| Formula | Case | Functional | Remark | Result |
|---|---|---|---|---|
| (0001) surface of β-Si3N4 with 6.0 OH nm⁻² and 6.0 NH nm⁻² | etch step (*N)2(*NH)SiF + HF(g) + NH3(g) → (*N)2SiF2···*NH2 + NH3(g) (HF adding across the Si-N back bond (to *NH), with NH3 as the proton's relay), cell area 1.50 nm² | RPBE//r²SCAN+rVV10 | not checked against measurements; a proton is already shared or passed in the adsorbed state; the surface is metastable, as it has a lower form | E_coads of both molecules before reaction (negative if bound) -0.67 eV |
| hydroxylated α-cristobalite SiO2(101) (4.9 OH/nm², single silanols) | etch step (*CH2)Si(CH3)3 + HF(g) + NH3(g) → *CH3 + NH3(g) + SiF(CH3)3(g) (HF breaking the last Si-C back bond, with NH3 as the proton's relay), in-plane cell area of 1.63 nm² | RPBE//r²SCAN+rVV10 | not checked against measurements | E_coads (both molecules before reaction, negative when bound) -1.03 eV; relative energy of the separated products (separated reactants = 0) -1.68 eV; reaction energy ΔE at the most favourable site found (isolated reactants to isolated products) -1.72 eV; reaction energy from separated reactants to adsorbed products -1.82 eV; ΔE for desorbing both volatile reaction products 0.14 eV |